First-principles data

bct Sn (I4/mmm) by DFT (PBEsol) -> bulk modulus 56 GPa; vs experimental value: bulk modulus 56.65 GPa (body-centered tetragonal, high-pressure phase, extrapolated to zero pressure, diamond anvil XRD)
CuAl (#187), (0001) in-plane biaxial strain of +0.8% by PBEsol+D3(BJ)-ATM -> lowest optical phonon at the zone centre (negative if imaginary) 187.8 cm⁻¹